DFT results

I atom transfer from adsorbed SiHI2 to the Si-terminated C54-TiSi2(111) surface, leaving SiHI* by harmonic transition-state theory on optB88-vdW//rev-vdW-DF2 (remark: the same calculation in rev-vdW-DF2 missed its lab check on barriers) → log10 of the forward rate constant in s⁻¹ at 200 °C 11.7, log10 of the forward rate constant in s⁻¹ at 300 °C 11.8, log10 of the forward rate constant in s⁻¹ at 400 °C 11.9, common logarithm of the rate constant of the back reaction in s⁻¹ per site, at 300 °C and unit coverages 9.8
dissociation of adsorbed CH2NH2 into adsorbed CH2 and NH2 on the Al-terminated Al3Ta(110) surface by harmonic transition-state theory on r2SCAN+rVV10//rev-vdW-DF2 (remark: the same calculation in rev-vdW-DF2 missed its lab check on barriers) → log10 of the forward rate constant in s⁻¹ at 200 °C -2.7, log10 of the forward rate constant in s⁻¹ at 300 °C 0.3, log10 of the forward rate constant in s⁻¹ at 400 °C 2.4, common logarithm of the rate constant of the back reaction in s⁻¹ per site, at 300 °C and unit coverages -6.7
the reaction CH3CH2OH* → CH2CH2OH* + H* on Cu(111) by harmonic transition-state theory on optB88-vdW//rev-vdW-DF2 (remark: the same calculation in rev-vdW-DF2 missed its lab check on barriers) → log10 of the forward rate constant in s⁻¹ at 200 °C -3.0, log10 of the forward rate constant in s⁻¹ at 300 °C -0.5, log10 of the forward rate constant in s⁻¹ at 400 °C 1.3, common logarithm of the rate constant of the back reaction in s⁻¹ per site, at 300 °C and unit coverages 6.9, log10 of the reactive sticking coefficient at 300 °C -11.9
*CH2NC(CH3)NC → *CHNC(CH3)NC + *H over Ir(111) by harmonic transition-state theory on r2SCAN+rVV10//rev-vdW-DF2 (remark: the same calculation in rev-vdW-DF2 missed its lab check on barriers) → log10 of the forward rate constant in s⁻¹ at 200 °C 9.8, log10 of the forward rate constant in s⁻¹ at 300 °C 10.4, log10 of the forward rate constant in s⁻¹ at 400 °C 10.8, common logarithm of the rate constant of the back reaction in s⁻¹ per site, at 300 °C and unit coverages 7.3
the reaction Al(Cp)* → Al* + (Cp)* on Al/Ni-terminated NiAl(110) by harmonic transition-state theory on optB88-vdW//rev-vdW-DF2 (remark: the same calculation in rev-vdW-DF2 missed its lab check on barriers) → log10 of the forward rate constant in s⁻¹ at 200 °C -4.8, log10 of the forward rate constant in s⁻¹ at 300 °C -1.8, log10 of the forward rate constant in s⁻¹ at 400 °C 0.3, common logarithm of the rate constant of the back reaction in s⁻¹ per site, at 300 °C and unit coverages 9.9, log10 of the reactive sticking coefficient at 300 °C 0.0
reaction Mo(N(CH3)2)(NH2)* → Mo(HN(CH3)2)(NH)* on Mo/N-terminated β-Mo2N(001) by harmonic transition-state theory on r2SCAN+rVV10//rev-vdW-DF2 (remark: the same calculation in rev-vdW-DF2 missed its lab check on barriers) → log10 of the forward rate constant in s⁻¹ at 200 °C -6.9, log10 of the forward rate constant in s⁻¹ at 300 °C -3.2, log10 of the forward rate constant in s⁻¹ at 400 °C -0.6, log10(k_rev/s⁻¹) at 300 °C 4.4
the reaction CH2C(O)CHC(CH2)O* → CH2C(O)CHC(CH)O* + H* on Rh(111) precovered with 3.0 I per nm², 1.01 nm² cell by harmonic transition-state theory on rev-vdW-DF2 (remark: this method missed its lab check on clean surfaces' barriers) → log10 of the forward rate constant in s⁻¹ at 200 °C 3.8, log10 of the forward rate constant in s⁻¹ at 300 °C 5.6, log10 of the forward rate constant in s⁻¹ at 400 °C 6.8, common logarithm of the rate constant of the back reaction in s⁻¹ per site, at 300 °C and unit coverages 7.2
surface reaction H2_ads → 2 H_ads at the Ni/Si-terminated (111) surface of NiSi by harmonic transition-state theory on optB88-vdW//rev-vdW-DF2 (remark: the same calculation in rev-vdW-DF2 missed its lab check on barriers) → log10 of the forward rate constant in s⁻¹ at 200 °C 7.1, log10 of the forward rate constant in s⁻¹ at 300 °C 7.5, log10 of the forward rate constant in s⁻¹ at 400 °C 7.7, common logarithm of the rate constant of the back reaction in s⁻¹ per site, at 300 °C and unit coverages 1.5, log10 of the reactive sticking coefficient at 300 °C -3.3
formation of surface-bound Al(N(CH3)2)F and N(CH3)2 species from adsorbed Al(N(CH3)2)2F on the (110) face of CoAl terminated by aluminum and cobalt by harmonic transition-state theory on r2SCAN+rVV10//rev-vdW-DF2 (remark: the same calculation in rev-vdW-DF2 missed its lab check on barriers; the barrier may be far too high, as the path may not begin at the reactant's lowest pose; the slab's lower magnetic state isn't used) → log10 of the forward rate constant in s⁻¹ at 200 °C 10.0, log10 of the forward rate constant in s⁻¹ at 300 °C 10.4, log10 of the forward rate constant in s⁻¹ at 400 °C 10.7, common logarithm of the rate constant of the back reaction in s⁻¹ per site, at 300 °C and unit coverages 8.7, log10 of the reactive sticking coefficient at 300 °C 0.0
the reaction HF* + O* → OH* + F* on Co(0001) by harmonic transition-state theory on RPBE//rev-vdW-DF2 (remark: a lower minimum lies just before the saddle) → log10(kf/s⁻¹) at 200 °C, per site at unit coverages 10.5, log10(kf/s⁻¹) at 300 °C, per site at unit coverages 10.6, log10(kf/s⁻¹) at 400 °C, per site at unit coverages 10.6
detachment of the CCHCHCHCH ring from Mo(cyclo[CCHCHCHCH])(CH2CHCH2)(CO)2* on Mo(110), with the ring and Mo(CH2CHCH2)(CO)2 both remaining adsorbed by harmonic transition-state theory on rev-vdW-DF2 (remark: this method missed its lab check on barriers) → log10 of the forward rate constant in s⁻¹ at 200 °C 8.5, log10 of the forward rate constant in s⁻¹ at 300 °C 9.2, log10 of the forward rate constant in s⁻¹ at 400 °C 9.8, common logarithm of the rate constant of the back reaction in s⁻¹ per site, at 300 °C and unit coverages 8.1
on Ru(10-11), the step Ru(CH3C(CH)C(CH2)CH3)(a) → Ru(a) + CH3C(CH)C(CH2)CH3(a) by harmonic transition-state theory on r2SCAN+rVV10//rev-vdW-DF2 (remark: the same calculation in rev-vdW-DF2 missed its lab check on barriers) → log10 of the forward rate constant in s⁻¹ at 200 °C 8.3, log10 of the forward rate constant in s⁻¹ at 300 °C 9.0, log10 of the forward rate constant in s⁻¹ at 400 °C 9.5, common logarithm of the rate constant of the back reaction in s⁻¹ per site, at 300 °C and unit coverages 6.2
reaction Zr(CH3)(Cp)* → Zr(Cp)* + CH3* on Si-terminated ZrSi2(021) (axes c < a < b) by harmonic transition-state theory on optB88-vdW//rev-vdW-DF2 (remark: the same calculation in rev-vdW-DF2 missed its lab check on barriers) → log10 of the forward rate constant in s⁻¹ at 200 °C 11.4, log10 of the forward rate constant in s⁻¹ at 300 °C 11.6, log10 of the forward rate constant in s⁻¹ at 400 °C 11.8, common logarithm of the rate constant of the back reaction in s⁻¹ per site, at 300 °C and unit coverages 1.8
the reaction CH3C* → CH3* + C* on W(110) by harmonic transition-state theory on rev-vdW-DF2 (remark: this method missed its lab check on barriers) → log10 of the forward rate constant in s⁻¹ at 200 °C -4.6, log10 of the forward rate constant in s⁻¹ at 300 °C -1.5, log10 of the forward rate constant in s⁻¹ at 400 °C 0.7, common logarithm of the rate constant of the back reaction in s⁻¹ per site, at 300 °C and unit coverages -0.9
the reaction Ti(NH)I3* → TiNI3* + H* on N/Ti-terminated TiN(100) by harmonic transition-state theory on RPBE//rev-vdW-DF2 → log10 of the forward rate constant in s⁻¹ at 200 °C -3.5, log10 of the forward rate constant in s⁻¹ at 300 °C -0.7, log10 of the forward rate constant in s⁻¹ at 400 °C 1.3, common logarithm of the rate constant of the back reaction in s⁻¹ per site, at 300 °C and unit coverages 6.6
the reaction SiH3SiH2* → SiH3* + SiH2* on Si-terminated PtSi(011) (axes b < a < c) by harmonic transition-state theory on r2SCAN+rVV10//rev-vdW-DF2 (remark: the same calculation in rev-vdW-DF2 missed its lab check on barriers) → log10 of the forward rate constant in s⁻¹ at 200 °C 4.4, log10 of the forward rate constant in s⁻¹ at 300 °C 5.8, log10 of the forward rate constant in s⁻¹ at 400 °C 6.8, common logarithm of the rate constant of the back reaction in s⁻¹ per site, at 300 °C and unit coverages 1.4